First-principles data

mono-H-terminated Si(111), one H per top-layer Si, etch step (*Si)SiBr3 + Br(g) → *Si• + SiBr4(g) (Br• breaking the last Si-Si back bond; once the site has reacted with 2 HBr), 1.15 nm² cell by rev-vdW-DF2//r2SCAN+rVV10 (remark: r2SCAN+rVV10 missed its lab check on barriers; semilocal DFT tends to lower or remove radicals' barriers; the path was followed in a higher electronic state; without the halogen atom's spin-orbit coupling) → TS energy relative to separated reactants 0.02 eV
wurtzite AlN, lithium substituting for aluminum neighboring an interstitial hydrogen atom (Li_Al–H_i), charge +1, spin 1, about Cs symmetry, nucleus: N with 4 Al at 1.87 to 1.90 Å, 2.91 Å from the atom with the most spin, mean of 2 alike by PBEsol on HSE06 geometries (remark: the ground state is unsure) → isotropic part of the nitrogen-14 hyperfine tensor 0.84 MHz, ¹⁴N dipolar HFCC A_dip (A∥ = A_iso + 2A_dip) 1.79 MHz, e²Qq/h (¹⁴N) 0.34 MHz, local spin population from Voronoi analysis 0.067 electrons
gaseous Mo(CO), name: carbonylmolybdenum by r2SCAN-D4//ωB97X-D3(BJ) (remark: a ground state's spin is unsure) → adiabatic electron affinity 0.76 eV
gas-phase proton-transfer reaction WO2Cl2 + HBr → WO2BrCl + HCl by PW6B95-D3(BJ)//ωB97X-D3(BJ) (remark: the same calculation in ωB97M-V missed its lab check on activation energies) → ΔH‡ (298 K, singlet path, vs. separated reactants) 49.4 kJ mol⁻¹
the reaction Ru(acac)2(CO)2* → Ru(CH3C(O)CHC(CH2)O)(acac)(CO)2* + H* on Ru(10-15) precovered with 8.9 H per nm², 1.69 nm² cell, acac: acetylacetonate by harmonic transition-state theory on RPBE//rev-vdW-DF2 (remark: may be too fast, as any rise to the separated fragments isn't counted; the reactant is unbound in this method, so this means little) → log10 of the forward rate constant in s⁻¹ at 200 °C -1.6, log10 of the forward rate constant in s⁻¹ at 300 °C 0.8, log10 of the forward rate constant in s⁻¹ at 400 °C 2.4
tetragonal (P42/nmc) HfO2 with Y on 12.5% of the cation sites, Ge on 6.25% of the cation sites and compensating vacancies on 3.12% of the O sites, stress-free, one quasi-random Hf26Y4Ge2O62 cell by r2SCAN+rVV10 (remark: not checked against measurements; the tetragonal cell is distorted, and is tetragonal only on average) → K_VRH 194 GPa, Hill average of the shear modulus, μ_H 45 GPa
gas-phase proton-transfer reaction MoF5 + CH3OH → Mo(CH3O)F4 + HF by transition-state theory with Eckart tunneling on PBE0-D3(BJ)//ωB97X-D3(BJ) (remark: the same calculation in ωB97M-V missed its lab check on rates; overstated, as the saddle lies below the reactants) → log10 rate constant (cm3 molecule-1 s-1, 100 °C, high-P limit) -12.0, log10 rate constant (cm3 molecule-1 s-1, 200 °C, high-P limit) -12.5, log10 rate constant (cm3 molecule-1 s-1, 300 °C, high-P limit) -12.8, log10 rate constant (cm3 molecule-1 s-1, 400 °C, high-P limit) -13.0
hydroxylated α-cristobalite SiO2(101) (single silanols, 4.9 OH/nm²), band of the symmetric Ru-C stretch of CH bonded to two C and Ru (one mode per cell) at the reacting site before the step O-Ru(C5H5)* + H2O + H2O → O-Ru(OH)* + CpH + H2O (earlier: RuCp2 binds at O-H and loses Cp as CpH), 1.6 nm² cell by DFT-PBEsol → bond length averaged over the stretching bonds 2.102 angstrom
RuSi (space group Pm-3m), interstitial palladium atom (Pd_i) by DFT-r2SCAN (remark: not checked against measurements; it pushes an atom of Si off its site) → heat of solution of Pd from bulk palladium 7.53 eV
In-Ga-Zn oxide (amorphous, 1:2:1 metal atomic ratio), O atom (bonded to 2 Ga and 1 Zn; 2.45 Å from the defect) at interstitial H (charge -1; as a hydroxyl; nearest metals Ga at 2.3 Å, Ga at 2.3 Å, Zn at 2.8 Å, Zn at 3.0 Å and In at 3.0 Å) by DFT-r2SCAN (remark: such values missed their lab check; a learned potential made the glass; metals trap two of the electrons, and in HSE06 such forms are almost never as stable as charge +1; includes a lasting rearrangement of the glass) → ¹⁷O C_Q 4.48 MHz, asymmetry parameter of the nuclear quadrupole interaction 0.11
PtAl2 (space group Fm-3m), germanium diffusion by exchange with a vacancy, on Al's site, paired with a vacancy of Al by DFT-r2SCAN → germanium Bader net charge in the minimum-energy state 0.28 e, m_Ge, lowest-energy state 0 μ_B, defect relaxation volume in the ground state -5.4 Å3, closest Ge-Pt contact in the lowest-energy structure 2.54 angstrom, closest Ge-Al contact in the lowest-energy structure 2.94 angstrom
a-InGaO (In:Ga = 1:2), In atom (bonded to 5 O; 3.80 Å from the defect) at an O vacancy (charge +2; the missing O was bonded to 2 In and 2 Ga; nearest metals Ga at 2.3 Å, In at 2.4 Å, Ga at 2.4 Å, In at 2.4 Å and Ga at 3.3 Å) by HSE06 on r2SCAN geometries (remark: such values missed their lab check, which had only other elements; a learned potential made the glass) → ¹¹⁵In quadrupole coupling C_Q (eQV_zz/h) -82 MHz